Simulation summary

RuAl (Pm-3m), under a constant hydrostatic pressure of 4 GPa, in shear on (110) along [001], other stresses relaxed, stress and strain counted from the hydrostatic state; DFT (r2SCAN) (remark: run without spin, though a magnetic state lies lower at the highest stress); length of the most stretched Ru–Al bond at 17.5% shear strain 2.846 Å